{"formula": "hexagonal As₄Rh₆Sr", "sg": "P-6m2", "case": "r2SCAN structure", "xc": "r2SCAN + Boltzmann transport with a constant mean free path", "remark": "this method missed its lab check; the bands' parts of the mean Hall coefficient nearly cancel, so unequal scattering could change even its sign", "single-band carrier concentration at 295 K from the absolute value of the mean RH [×10²² cm⁻³]": 6.68, "295 K Hall mobility per nm of MFP [cm²/Vs]": 0.495}
{"formula": "orthorhombic As₂Cu₅", "sg": "Ibam", "case": "r2SCAN structure, axes c < a < b", "xc": "HSE06 + Boltzmann transport with a constant mean free path", "remark": "the same calculation in r2SCAN missed its lab check", "single-band carrier concentration at 295 K from the absolute value of the mean RH [×10²² cm⁻³]": 5.56, "295 K Hall mobility per nm of MFP [cm²/Vs]": 0.750}
{"formula": "ZrCu2Zn", "sg": "Fm-3m", "case": "r2SCAN structure", "xc": "r2SCAN + Boltzmann transport with a constant mean free path", "remark": "this method missed its lab check", "single-band carrier concentration at 295 K from the absolute value of the mean RH [×10²² cm⁻³]": 1.81, "295 K Hall mobility per nm of MFP [cm²/Vs]": 2.28}
{"formula": "L12 Ir₃Sc", "case": "r2SCAN structure", "xc": "r2SCAN+SOC + Boltzmann transport with a constant mean free path", "remark": "the same calculation in r2SCAN missed its lab check", "single-band carrier concentration at 295 K from the absolute value of the mean RH [×10²² cm⁻³]": 11.6, "295 K Hall mobility per nm of MFP [cm²/Vs]": 0.770}
{"formula": "hexagonal PSbZr₂", "sg": "P6₃/mmc", "case": "r2SCAN structure", "xc": "PBEsol + Boltzmann transport with a constant mean free path", "remark": "the same calculation in r2SCAN missed its lab check", "single-band carrier concentration at 295 K from the absolute value of the mean RH [×10²² cm⁻³]": 0.587, "295 K Hall mobility per nm of MFP [cm²/Vs]": 2.71}
{"formula": "L12 YPd3", "sg": "Pm-3m", "case": "r2SCAN structure", "xc": "HSE06 + Boltzmann transport with a constant mean free path", "remark": "the same calculation in r2SCAN missed its lab check", "single-band carrier concentration at 295 K from the absolute value of the mean RH [×10²² cm⁻³]": 4.90, "295 K Hall mobility per nm of MFP [cm²/Vs]": 0.761}
{"formula": "B2 InPd", "case": "r2SCAN structure", "xc": "r2SCAN + Boltzmann transport with a constant mean free path", "remark": "this method missed its lab check", "single-band carrier concentration at 295 K from the absolute value of the mean RH [×10²² cm⁻³]": 9.62, "295 K Hall mobility per nm of MFP [cm²/Vs]": 0.717}
{"formula": "C15b AuBe₅", "case": "r2SCAN structure", "xc": "PBEsol + Boltzmann transport with a constant mean free path", "remark": "the same calculation in r2SCAN missed its lab check", "single-band carrier concentration at 295 K from the absolute value of the mean RH [×10²² cm⁻³]": 4.72, "295 K Hall mobility per nm of MFP [cm²/Vs]": 0.993}